compound & method & remark & result \\
\hline
LaxBi1−xGaO3 (x = 0.5)/Na0.5Ag0.5Ta0.25Nb0.75O3, strained to SrTiO3 (001) & a dielectric-dependent hybrid with spin–orbit coupling & this method failed a lab check: barrier for electrons & electron barrier from the first layer into the second -1.247 eV \\
InP/InxGa1−xAs (x = 0.1875), strained to InP (001) & HSE06 with spin–orbit coupling & - & electron barrier from the first layer into the second -0.219 eV; hole barrier from the first layer into the second -0.539 eV; calculated first layer's gap 1.384 eV; calculated second layer's gap 0.626 eV \\